[rev-vdW-DF2] reaction CoCp(CO)2(g) + 2 SiH3CH3(g) → CoSi2(s) + C2H4(g) + 5/2 C2H2(g) + 2 CO(g) + 4 H2(g) (remark: this method missed its lab check, putting depositions too far uphill): electronic contribution to the reaction energy = 7.08 eV, Δ_rG at 200 °C, p_i = 1 bar for every gas = 2.34 eV, Δ_rG at 300 °C, p_i = 1 bar for every gas = 1.49 eV, Δ_rG at 400 °C, p_i = 1 bar for every gas = 0.63 eV
[optB88-vdW//rev-vdW-DF2] reaction NiCp(NO)(g) + 3 H2(g) → Ni(s) + CpH(g) + NH3(g) + H2O(g) (remark: this method missed its lab check, putting depositions too far uphill): electronic contribution to the reaction energy = -3.15 eV, Δ_rG at 200 °C, p_i = 1 bar for every gas = -2.27 eV, Δ_rG at 300 °C, p_i = 1 bar for every gas = -2.20 eV, Δ_rG at 400 °C, p_i = 1 bar for every gas = -2.11 eV
[rev-vdW-DF2] reaction Ni(PF3)4(g) + 2 Al(CH3)2Cl(g) + 3/2 H2(g) → NiAl(s) + Al(CH3)Cl2(g) + 4 PF3(g) + 3 CH4(g) (remark: this method missed its lab check, putting depositions too far uphill): electronic contribution to the reaction energy = -1.23 eV, Δ_rG at 200 °C, p_i = 1 bar for every gas = -3.45 eV, Δ_rG at 300 °C, p_i = 1 bar for every gas = -3.90 eV, Δ_rG at 400 °C, p_i = 1 bar for every gas = -4.34 eV
[r2SCAN+rVV10//rev-vdW-DF2] reaction 1/2 [NiCl2]2(g) + 5/4 Si2H6(g) → NiSi2(s) + 1/2 SiCl4(g) + 15/4 H2(g) (remark: this method missed its lab check, putting depositions too far uphill): electronic contribution to the reaction energy = -3.77 eV, Δ_rG at 200 °C, p_i = 1 bar for every gas = -4.79 eV, Δ_rG at 300 °C, p_i = 1 bar for every gas = -4.97 eV, Δ_rG at 400 °C, p_i = 1 bar for every gas = -5.17 eV
[optB88-vdW//rev-vdW-DF2] net reaction Mo(PF3)6(gas) + 12 NH3(gas) → Mo(solid) + 6 N2(gas) + 6 PH3(gas) + 18 HF(gas) (remark: this method missed its lab check, putting depositions too far uphill): electronic contribution to the reaction energy = 21.68 eV, Δ_rG at 200 °C, p_i = 1 bar for every gas = 7.09 eV, Δ_rG at 300 °C, p_i = 1 bar for every gas = 4.58 eV, Δ_rG at 400 °C, p_i = 1 bar for every gas = 2.07 eV
[r2SCAN+rVV10//rev-vdW-DF2] the reaction Ti(CH3)Cl3(g) + 7/6 Si3H8(g) → TiSi2(s) + 3/2 SiCl2(g) + 25/6 H2(g) + CH4(g) (remark: this method missed its lab check, putting depositions too far uphill): electronic contribution to the reaction energy = 1.03 eV, Δ_rG at 200 °C, p_i = 1 bar for every gas = -1.34 eV, Δ_rG at 300 °C, p_i = 1 bar for every gas = -1.80 eV, Δ_rG at 400 °C, p_i = 1 bar for every gas = -2.26 eV
[optB88-vdW//rev-vdW-DF2] reaction Ir(CH2CHCH2)(CO)3(g) + Al(C2H5)3(g) → IrAl(s) + 5/6 CH3CHCH2(g) + 13/4 C2H4(g) + 3 CO(g) + H2(g) (remark: this method missed its lab check, putting depositions too far uphill): electronic contribution to the reaction energy = 2.27 eV, Δ_rG at 200 °C, p_i = 1 bar for every gas = -2.14 eV, Δ_rG at 300 °C, p_i = 1 bar for every gas = -2.96 eV, Δ_rG at 400 °C, p_i = 1 bar for every gas = -3.76 eV
[RPBE//rev-vdW-DF2] reaction Ta(N(CH3)2)5(g) + Si2Cl6(g) + 1/2 H2(g) → TaSi2(s) + 5 HCN(g) + 5 CH4(g) + 6 HCl(g) (remark: this method missed its lab check, putting depositions too far uphill): electronic contribution to the reaction energy = 7.23 eV, Δ_rG at 200 °C, p_i = 1 bar for every gas = -3.57 eV, Δ_rG at 300 °C, p_i = 1 bar for every gas = -5.54 eV, Δ_rG at 400 °C, p_i = 1 bar for every gas = -7.50 eV
[optB88-vdW//rev-vdW-DF2] reaction 2 Ni(acac)2(g) + 1/2 Si2Cl6(g) + 7/2 H2(g) → Ni2Si(s) + 4 CH3C(O)CHCCH2(g) + 3 HCl(g) + 4 H2O(g), acac: acetylacetonate (remark: this method missed its lab check, putting depositions too far uphill): electronic contribution to the reaction energy = 7.89 eV, Δ_rG at 200 °C, p_i = 1 bar for every gas = 2.97 eV, Δ_rG at 300 °C, p_i = 1 bar for every gas = 1.98 eV, Δ_rG at 400 °C, p_i = 1 bar for every gas = 1.00 eV
[r2SCAN+rVV10//rev-vdW-DF2] reaction Mo(s) + MoI4(g) → 2 MoI2(s) (remark: this method missed its lab check, putting depositions too far uphill): electronic contribution to the reaction energy = -2.69 eV, Δ_rG at 200 °C, p_i = 1 bar for every gas = -1.49 eV, Δ_rG at 300 °C, p_i = 1 bar for every gas = -1.26 eV, Δ_rG at 400 °C, p_i = 1 bar for every gas = -1.03 eV
[RPBE//rev-vdW-DF2] reaction Ir(MeCp)(chd)(g) + 63/2 O3(g) → Ir(s) + 12 CO2(g) + 63/2 O2(g) + 15/2 H2O(g), chd: 1,3-cyclohexadiene (remark: this method missed its lab check, putting depositions too far uphill): electronic contribution to the reaction energy = -111.78 eV, Δ_rG at 200 °C, p_i = 1 bar for every gas = -124.10 eV, Δ_rG at 300 °C, p_i = 1 bar for every gas = -126.79 eV, Δ_rG at 400 °C, p_i = 1 bar for every gas = -129.41 eV
[RPBE//rev-vdW-DF2] the reaction Ru(dmbd)(CO)3(g) + 5/4 CH3OH(g) → Ru(s) + 5/4 dmbd(g) + 3/2 CO2(g) + 5/4 HCHO(g), dmbd: 2,3-dimethylbutadiene (remark: this method missed its lab check, putting depositions too far uphill): electronic contribution to the reaction energy = 0.33 eV, Δ_rG at 200 °C, p_i = 1 bar for every gas = -0.84 eV, Δ_rG at 300 °C, p_i = 1 bar for every gas = -1.05 eV, Δ_rG at 400 °C, p_i = 1 bar for every gas = -1.26 eV